{"formula": "a-InGaZnO4 (cooling rate 3 K/ps)", "case": "Zn atom (bonded to 3 O; to 4 O without the defect; 1.76 Å from the defect) at an O vacancy (charge 0; the missing O was bonded to 2 In, 1 Ga and 1 Zn; nearest metals Ga at 1.5 Å, Zn at 1.8 Å, In at 2.0 Å, In at 2.5 Å and Zn at 3.3 Å)", "xc": "HSE06 on r2SCAN geometries", "remark": "such values missed their lab check; a learned potential made the glass", "nuclear quadrupole coupling constant C_Q of ⁶⁷Zn [MHz]": 21.1}
{"formula": "amorphous 1:1:4 indium-gallium-zinc oxide", "case": "Zn atom (bonded to 5 O; to 4 O without the defect; 3.65 Å from the defect) at an O vacancy holding two H (charge 0; as two H on metals; the missing O was bonded to 2 Ga and 1 Zn; nearest metals Zn at 1.9 Å, Ga at 1.9 Å, Ga at 2.1 Å, Ga at 3.0 Å and Ga at 3.1 Å)", "xc": "HSE06 on r2SCAN geometries", "remark": "such values missed their lab check; a learned potential made the glass; includes a lasting rearrangement of the glass; the sign means little, as η is near 1", "nuclear quadrupole coupling constant C_Q of ⁶⁷Zn [MHz]": 12.4}
{"formula": "amorphous 1:3:2 indium-gallium-zinc oxide", "case": "Zn atom (bonded to 4 O; 2.40 Å from the defect) at interstitial H (charge -1; as a hydroxyl; nearest metals Zn at 2.4 Å, Zn at 2.5 Å, Ga at 2.5 Å, Zn at 2.8 Å and In at 3.1 Å)", "xc": "HSE06 on r2SCAN geometries", "remark": "such values missed their lab check; a learned potential made the glass; metals trap two of the electrons, and in HSE06 such forms are almost never as stable as charge +1; includes a lasting rearrangement of the glass; the sign means little, as η is near 1", "nuclear quadrupole coupling constant C_Q of ⁶⁷Zn [MHz]": -17.5}
{"formula": "amorphous 1:1:2 indium-gallium-zinc oxide", "case": "Zn atom (neighbours O at 1.97, 1.97 and 1.99 Å; H at 1.65 Å; nearest metal Zn at 2.78 Å; 1.65 Å from the defect) at an O vacancy holding one H (charge -1; as H on metal; the missing O was bonded to 1 In, 1 Ga and 2 Zn; nearest metals Zn at 1.9 Å, Zn at 1.9 Å, In at 2.5 Å, Ga at 2.9 Å and In at 3.4 Å)", "xc": "r²SCAN", "remark": "such values missed their lab check; a learned potential made the glass; it may ionize in a larger cell; metals trap two of the electrons, and in HSE06 such forms are almost never as stable as charge +1; includes a lasting rearrangement of the glass", "nuclear quadrupole coupling constant C_Q of ⁶⁷Zn [MHz]": 24.4, "quadrupolar asymmetry parameter ηQ": 0.01}
{"formula": "amorphous InZnO_x (In/Zn = 1/3)", "case": "Zn atom (bonded to 4 O; 2.56 Å from the defect) at interstitial H (charge -1; as a hydroxyl; nearest metals In at 2.4 Å, Zn at 2.5 Å, Zn at 2.6 Å, Zn at 2.8 Å and Zn at 2.9 Å)", "xc": "r²SCAN", "remark": "such values missed their lab check; a learned potential made the glass; it may ionize in a larger cell; metals trap two of the electrons, and in HSE06 such forms are almost never as stable as charge +1; includes a lasting rearrangement of the glass", "nuclear quadrupole coupling constant C_Q of ⁶⁷Zn [MHz]": 21.6, "quadrupolar asymmetry parameter ηQ": 0.86}
{"formula": "amorphous 5:1:6 indium-gallium-zinc oxide", "case": "Zn atom (bonded to 4 O at 1.87 to 2.11 Å), quenched, defect-free, sample ID 3", "xc": "LAK on r2SCAN geometries", "remark": "such values missed their lab check; a learned potential made the glass", "nuclear quadrupole coupling constant C_Q of ⁶⁷Zn [MHz]": -20.9}
{"formula": "amorphous 5:1:3 indium-gallium-zinc oxide", "case": "Zn atom (bonded to 3 O; 3.31 Å from the defect) at interstitial H (charge -1; as a hydroxyl; nearest metals Zn at 2.4 Å, Zn at 2.4 Å, In at 2.7 Å, In at 2.7 Å and Ga at 2.7 Å)", "xc": "LAK on r2SCAN geometries", "remark": "such values missed their lab check; a learned potential made the glass; it may ionize in a larger cell; metals trap two of the electrons, and in HSE06 such forms are almost never as stable as charge +1", "nuclear quadrupole coupling constant C_Q of ⁶⁷Zn [MHz]": 55.4}
{"formula": "amorphous InZnO_x (In/Zn = 1/1)", "case": "Zn atom (bonded to 4 O; to 5 O without the defect; 3.51 Å from the defect) at an O vacancy holding two H (charge +2; as one H on metal and a hydroxyl; the missing O was bonded to 4 In; nearest metals In at 1.9 Å, In at 2.2 Å, In at 2.3 Å, In at 2.3 Å and Zn at 3.5 Å)", "xc": "LAK on r2SCAN geometries", "remark": "such values missed their lab check; a learned potential made the glass", "nuclear quadrupole coupling constant C_Q of ⁶⁷Zn [MHz]": 19.3}